DFT results

Calculations on a neutral vacancy on the Se sublattice in rhombohedral PtY8Se3S4 (R-3m, #166) (simulation box of 32 atoms) with r2SCAN+SOC yield an average DOS within approximately ±0.4 eV of the Fermi level of 0.473 states/eV per atom.
Calculations on Nb-site Mg in trigonal Nb2SrBa3O9 (P-3m1, #164) (substitution level 1/4) with hybrid DFT (HSE06) yield a cell parameter a of 5.901 Å, a c-axis length of 7.784 Å and a change in cell volume per atom of 0.070 %.
Calculations on MoWRh6Al4 (I4/mmm) with DFT (LDA) yield a heat of formation of -0.77 eV/atom.
Calculations on BaAg2GeS4 (I222) with GLLB-SC yield a computed minimum direct band gap of 2.101 eV.